First-principles data

Crystal; Space group; System; Method; Remark; E_surf [J m⁻²]
MoIr₂; I4₁/amd; (001) slab, thickness t = 11.5 Å; SCAN+rVV10; doubtful: it includes the strain energy of another functional's geometry; 3.91
pyrite-type PbO₂; Pa3̄; (110) slab, thickness t = 5.7 Å; DFT (r2SCAN); -; 1.14
L12 Co₃Pd; -; (111) slab, thickness t = 6.2 Å; DFT (r2SCAN); -; 1.95
AuCu₂SiS₄; I4̄2m; (100) slab, thickness t = 8.0 Å; hybrid DFT (HSE06); doubtful: it includes the strain energy of another functional's geometry; 0.43